Simulation summary

Sn$_2$ZrPtS$_4$Se$_4$, free-standing 2D crystal by r²SCAN → hole mass (harmonic mean over directions) 0.458 m_e, highest zone-centre vibration of the computed cell 304.5 cm⁻¹
Si3Ge2Sn (space group P3m1), B substituting for Si (next to 3 Si and 1 Sn), 1 in 12 by GGA-PBEsol → density of states within about 0.4 eV of the Fermi level 0.098 states/eV per atom